{"formula": "uncovered (100) face of Si0.5Ge0.5, reconstructed into asymmetric dimers with primitive (2×2) periodicity", "case": "surface Si atom (bonded to Si and 2 Ge, and to C of the adsorbate; 0.5 Å below the adsorbate-free surface's top heavy atom) beside intact adsorbed RuCp2, surface coverage 0.82 nm⁻²", "xc": "r2SCAN+rVV10", "remark": "one random arrangement of the alloy; partly dissociated, with a bond stretched by over 18%", "bond length Si-Si [Å]": 2.32, "shortest bond length Si-Ge [Å]": 2.42, "longest bond length Si-Ge [Å]": 2.46, "bond length Si-C (to the adsorbate) [Å]": 1.95}